{"formula": "α-quartz SiO2(0001) with 9.7 F per nm²", "case": "etch step (*O)2SiF2 + Cl(g) → (*O)SiClF2 + *O• (Cl• breaking the Si-O back bond, from the Si side), 1.44 nm² cell", "xc": "HSE06-D3(BJ)//r2SCAN+rVV10 with a CCSD(T) cluster correction", "remark": "this method missed its lab check on barriers; semilocal DFT tends to lower or remove radicals' barriers", "ΔE‡ relative to the adsorbed state [eV]": 2.04, "reverse barrier [eV]": 0.42, "overall barrier (largest rise from any state to a later one) [eV]": 2.04}